Crystal, Space group, System, Functional, Remark, Result
"magnesium and tantalum co-doped HfO₂, antipolar orthorhombic phase (Pbca), at 3.12% and 6.25% of cation sites, respectively", -, "0 GPa, Hf₂₉Ta₂MgO₆₄ quasirandom supercell, single configuration", HSE06 on r²SCAN+rVV10 geometries, not checked against measurements, calculated band gap (counting any defect levels) 5.35 eV
ordered Ga₀.₂₅Al₀.₇₅P, P-43m, "point defect Siᵢ, alloy with ordered site occupancies", DD-RSH-CAM, a lower state may be missing; a charge may not be stable; a further charge may be stable; this method missed its lab check, lowest stable charge -2 e
elemental silicon, -, "(Pt_Si + Al_Si) complex, total magnetic moment 0 μB for q = +1 and 1 μB for q = 0", DD-r²SCAN, "the carrier changes its orbital on the way; such barriers missed their lab check, and real ones can be far lower", Marcus capture barrier (electron capture at charge +1) 0.98 eV; Marcus capture barrier (hole capture at charge 0) 0.08 eV
ordered In₀.₂₅Al₀.₇₅As, P-43m, "point defect Fe_Al, alloy with ordered site occupancies", DD-RSH-CAM, this method missed its lab check on levels, emission width at 300 K (electron capture at charge 0) 0.21 eV
the reaction cyclo[C(CH2CH3)(SiI)CHCHCHCH]* → (EtCp)* + SiI* on Ni/Si-terminated NiSi(010) (axes b < a < c), -, -, rev-vdW-DF2, -, C-Si distance in the transition state (breaking bond) 2.33 Å; magnitude of the transition state's imaginary frequency (rigid slab) 171 cm-1; net Bader charge on the adsorbate in the transition state -0.57 e; zero-point correction to the forward barrier -0.05 eV
reaction Zr(CH3)2Cp2* → Zr(CH3)2(Cp)* + (Cp)* on Al-terminated D023-ZrAl3(110), -, -, optB88-vdW//rev-vdW-DF2, "the same calculation in rev-vdW-DF2 missed its lab check; the barrier may be far too high, as the path may not begin at the reactant's lowest pose; the saddle is mainly another motion than the bond's breaking", activation barrier from the adsorbed reactant 1.29 eV; energy of the transition state relative to the gas-phase reactant 0.46 eV
additional C atom in a-W₆₄B₂₀N₁₆, -, "zero-point energy omitted, average of the model structures", r2SCAN, "not checked against measurements; a cell of the glass isn't fully settled; the settled glass's own saddles weren't calculated, which makes the barrier unsure; an unconverged hop may be higher; a site's energy may be too low, if the glass itself settled; a most stable site has a host atom moved to another place, and a lower one may have been missed; for H in metallic glasses such barriers are mostly above the measured ones; a learned potential made the glass", activation energy of diffusion 2.73 eV
"aqueous conversion of [Zr(C6H12NO3)(OH)(H2O)] (distorted octahedral, singlet, ligand bound by 3 alcohol O and 1 amine N) to [Zr(C6H12NO3)(OH)] (trigonal bipyramidal, singlet, ligand bound by 3 alcohol O and 1 amine N)", -, "balanced by liquid water; ligand, in any protonation state: triethanolamine", r²SCAN-D4/SMD//B3LYP-D4 with no outer waters, not checked against measurements, standard Gibbs energy change at 25 °C -2.9 kJ/mol
vapor-phase ligand metathesis of Al(CH₃)₂Cl with SnCl₄ giving Al(CH₃)Cl₂ and Sn(CH₃)Cl₃, -, -, ωB97M-V//ωB97X-D3(BJ), -, Eckart tunneling factor at the highest transition state (100 °C) 1; Eckart tunneling factor at the highest transition state (200 °C) 1; Eckart tunneling factor at the highest transition state (300 °C) 1; Eckart tunneling factor at the highest transition state (400 °C) 1
ionization of the monoanion [Zn(C₁₀H₁₃N₂O₈)]⁻ to the dianion [Zn(C₁₀H₁₂N₂O₈)]²⁻ and H⁺ in aqueous media, -, "ligand, in any protonation state: ethylenediaminetetraacetate", r²SCAN-D4/SMD//B3LYP-D4 with 12 explicit outer waters, the same calculation in ωB97M-V/SMD missed its lab check; the method's mean absolute error on like measurements is 2.6 log units, pKa at 25 °C 4.8
amorphous GeSe2, -, "reaction Ge-Se + HF → Ge-F + H-Se of one molecule with one Ge-Se bond, at one 2.41 Å bond picked as typical, with the attacked Ge bonded to 4 Se, and the leaving Se to 2 Ge at an angle of 103° to the bond", r²SCAN on r²SCAN+rVV10 geometries, "barely checked against measurements; a learned potential made the glass; probably about 0.2 eV too low, to judge by coupled cluster on molecules; includes a lasting rearrangement of the glass; a higher saddle may lie on the way", transition-state energy (relative to the free gas and the empty glass) 1.12 eV
B diffusion in bulk Ir, -, -, RPBE, the same calculation in r2SCAN missed its lab check, migration barrier of the interstitial B 2.26 eV
single Mo adatom at a B step (with a triangular microfacet) of fcc Co(111), -, -, transition-state theory on r²SCAN+rVV10 with RPBE's prefactor, "this method missed its lab check on barriers; the adatom is metastable, as it's lower once it enters or rearranges the surface; functionals disagree on its spin; the prefactor is assumed, and may be tenfold off; only a scale, as the barrier is under 3 kT", rate per path of descending the step by exchange (250 °C) 1.7e+11 s⁻¹; rate per path of descending the step by exchange (400 °C) 3.3e+11 s⁻¹
tungsten mononitride, Pm-3m, "chlorine diffusing interstitially, resting state: Cl_N + kicked-out N", PBEsol + harmonic transition-state theory on rescaled r²SCAN geometries and vibrations, "not checked against measurements; the lowest interstitial has a host atom off its site, which may take a high barrier to reach; in the undisturbed crystal it would dissolve less, bind to vacancies much more strongly and perhaps move faster; one saddle of the network is mostly a move of host atoms, with an assumed prefactor; a lower path may have been missed", log10 of the diffusivity in m²/s (100 °C) -73.3; log10 of the diffusivity in m²/s (400 °C) -44.2; log10 of the diffusivity in m²/s (800 °C) -30.7; activation energy of diffusion (Arrhenius slope at 400 °C) 4.84 eV; log10 of the diffusion prefactor D0 in m²/s (400 °C) -8.0
"initially bare tetragonal SrTiO3(001), TiO2-ended, after replacing 7.4 O per nm² by S", -, 1.21 nm² slab cell, HSE06//r²SCAN+rVV10, "a rebuilt layer, which a real surface needn't reach", shift of the vacuum level from the unmodified surface (against the potential deep in the slab) 1.30 eV
Ga₂O₃ in the amorphous state, -, "Ga atom (with a share of the trapped electrons; neighbours O at 1.90 and 1.95 Å; H at 1.68 Å; nearest metal Ga at 2.47 Å; 1.2 Å from the defect) at an O vacancy with one H 2.4 Å away (charge -1; as H on metal; the missing O was bonded to 4 Ga; the metals nearest to the vacant site are Ga at 1.2 Å, Ga at 1.5 Å, Ga at 3.2 Å, Ga at 3.4 Å and Ga at 3.4 Å)", r2SCAN, "not checked against measurements; a learned potential made the glass; metals trap two of the electrons; without the cell's charged background, about 0.2 eV higher per unit of positive charge; with the core hole its sign may differ", initial-state Ga 1s binding-energy shift (relative to its element's mean in the defect-free film) 0.54 eV; initial-state Ga 1s binding-energy shift (relative to the same atom without the defect) 0.63 eV
reaction Ru(chd)(CO)3* → Ru(cyclo[CH2CHCHCHCHCH])(CO)3* + H* on Ru(10-15) precovered with 5.9 O per nm², -, "1.69 nm² cell, chd: 1,3-cyclohexadiene", rev-vdW-DF2, "the layer rearranges into a higher form than its reference, and a lower one may exist; the search may have missed a lower arrangement of the layer", C-H distance in the transition state (breaking bond) 1.57 Å; magnitude of the transition state's imaginary frequency (rigid slab) 1077 cm-1; net Bader charge on the adsorbate in the transition state -1.07 e; zero-point correction to the forward barrier -0.25 eV
RhSi, Pnma, interstitial Ni, optB86b-vdW on r²SCAN geometries, not checked against measurements, solution energy (against bulk Ni) 1.17 eV
"monoclinic ZrO₂ (P21/c) alloyed with La and Nb at 6.25% and 6.25% of the metal sites, respectively", -, "Zr₂₈La₂Nb₂O₆₄ SQS supercell, one configuration, matched to the polar phase's (001) plane at -2% biaxial strain, own lowest-energy orientation", PBEsol, not checked against measurements, energy relative to the polar Pca21 film -21.9 meV per formula unit
bare Ta(110), -, "Cl atom (in AlCl2; bonded to Al, and to Ta of the surface) of the adsorbed product of the step AlCl3 → AlCl2* + Cl*, coverage 0.81 per nm²", RPBE ΔSCF on r²SCAN+rVV10 geometries, "its lab check passed, but had no case like this; the product may have lower forms", "core-level Cl 2p3/2 binding energy (from the Fermi level, calibrated to one measured line) 198.99 eV"
indium monophosphide, -, "(Hᵢ + N_P) complex, charge 0, spin 1/2, about C3v symmetry, nucleus: In with 4 P at 2.55 to 2.56 Å, 4.07 Å from the atom with the most spin, mean of 3 alike", HSE06, -, net spin on the atom (in its Voronoi cell) 0.019 electrons; net s spin on the atom (in its PAW sphere) 0.006 electrons; net p spin on the atom (in its PAW sphere) 0.009 electrons; net d spin on the atom (in its PAW sphere) 0.004 electrons
CuAu-I ordered In₀.₅Ga₀.₅As, -, "point defect Pt_Ga, In and Ga in alternate (001) planes (the real alloy is mostly random), charge -1, atom: Ga with 4 As at 2.43 to 2.49 Å, 4.3 Å from the defect", r2SCAN, -, Bader charge of Ga (ground state) 0.66 e; change in the Bader charge of Ga (from the perfect crystal) -0.02 e
amorphous HfO₂ slab bearing 6.7 F atoms per nm² of surface, -, "band of the Hf-F stretch of F bonded to two Hf (3 modes per cell), 1.2 nm² per periodic cell", r²SCAN+rVV10, "one small patch, and a learned potential made the glass; less sure, as it couples to atoms that were held", share of the named motion in the band 75 %
SiGe (F-43m) with Zn on 6.25% of the Si sites (1.5×10²¹ cm⁻³), -, "ordered alloy, periodic array of neutral dopants, at the undoped r2SCAN lattice, no spin-orbit coupling", HSE06 on r²SCAN geometries, this method missed its lab check, calculated change in the band gap on doping (between the host-like band edges) -0.298 eV
amorphous MgSiO3, -, "reaction Si-O + H2 → Si-H + H-O of one molecule with one Si-O bond, at one 1.62 Å bond picked for a low product, with the attacked Si bonded to 4 O, and the leaving O to 1 Si and 2 Mg at angles of 91° and 170° to the bond, with the molecule beside it, before it reacts", r²SCAN+rVV10, a learned potential made the glass; other bonds change too, distance from the attacked Si to the leaving O 1.64 Å; distance from the attacked Si to the molecule's attacking H 3.63 Å; distance from the molecule's attacking H to the transferred H 0.75 Å; distance from the leaving O to the transferred H 2.16 Å
monoclinic (P21/c) Hf0.25Zr0.75O2 with Ga on 12.5% of the cation sites and compensating vacancies on 3.12% of the O sites, -, "stress-free, one quasi-random Zr21Hf7Ga4O62 cell", r²SCAN+rVV10, -, mean Born effective charge of Ga 3.51 e; mean Born effective charge of Zr 5.20 e; mean Born effective charge of Hf 5.10 e; mean Born effective charge of O -2.56 e
CH₃CCH₃* → CH₃CCH₂* + H* on Al/Cu-terminated θ-CuAl₂(101), -, -, optB88-vdW//rev-vdW-DF2, the same calculation in rev-vdW-DF2 missed its lab check, activation barrier from the adsorbed reactant 1.03 eV
interstitial oxygen near the interface between amorphous HfO₂ and the underlying amorphous In₂O₃, -, "interface 1, 0.0 Å into a-HfO₂, bonds to 1 Hf + 2 O (q = +2) and to 2 Hf + 1 In (q = -2)", HSE06, one site in one model; a metastable level; not converged with the cell's size; this method missed its lab check, transition level above valence band of amorphous In2O3 (-1/-2) 1.38 eV; transition level below conduction band of amorphous In2O3 (-1/-2) 0.65 eV; transition level above valence band of amorphous HfO2 (-1/-2) 1.68 eV; transition level below conduction band of amorphous HfO2 (-1/-2) 3.88 eV
"W(110), with half a layer of O in threefold hollows (2×1)", -, "Zn atom (in C2H5Zn; bonded to C, and to 3 W of the surface) of the adsorbed product of the step ZnEt2 → ZnEt* + Et*, coverage 0.88 per nm²", r²SCAN on r²SCAN+rVV10 geometries, the product may have lower forms, "Bader charge of Zn (ground state) 0.43 e; Bader charge of Zn (with the core hole, counting its charge) 0.68 e; adsorbate's gain of Bader electrons with the core hole (which overstates the charge transfer) 0.79"
"amorphous multicomponent oxide with In, Ga and Zn cations in a mole ratio of 1:2:1", -, "H atom (of a hydroxyl; nearest O at 0.975 and 2.15 Å; its O has Ga at 1.89 Å (which has 4 O), In at 2.23 Å (6 O)) at interstitial H (charge +1; as a hydroxyl; nearest metals Ga at 2.5 Å, In at 2.7 Å, In at 3.0 Å, Zn at 3.0 Å and Ga at 3.1 Å)", LAK on r²SCAN geometries, "such values missed their lab check, which had only other elements; a learned potential made the glass", quadrupole coupling C_Q of ²H 0.267 MHz; field-gradient asymmetry η 0.09
single Ni adatom at a close-packed step of Rh(100), -, -, transition-state theory on RPBE with PBEsol's prefactor, the same calculation in r2SCAN+rVV10 missed its lab check on barriers, rate per path of descending the step by a hop (25 °C) 0.00027 s⁻¹; rate per path of descending the step by a hop (100 °C) 0.48 s⁻¹; rate per path of descending the step by a hop (250 °C) 2400 s⁻¹; rate per path of descending the step by a hop (400 °C) 270000 s⁻¹
c-boron nitride, -, "(O_N + C_B) complex, q = -1, S = 1/2, approximate Cs symmetry", r²SCAN on HSE06 geometries, -, net spin on all the B atoms 0.10 electrons; net spin on all the C atoms 0.67 electrons; net spin on all the N atoms 0.17 electrons; net spin on all the O atoms 0.06 electrons